Crystal  Symmetry  Case  Theory  Result  measured
cubic magnesium silicide  -  -1% uniaxial strain along [111]  HSE06  calculated smallest direct gap 2.540 eV; strain-induced change in total energy 0.785 meV/atom; σ (uniaxial, tension positive) -1.190 GPa  unstrained Mg2Si (antifluorite, Fm-3m): smallest direct gap = 2.27 eV (E0 transition at k = 0, tentative assignment, electroreflectance)
YZrIr2Al  I-4m2, no. 119  -1.2% uniaxial strain along [001]  HSEsol+SOC  calculated energy band gap 0.00 eV  -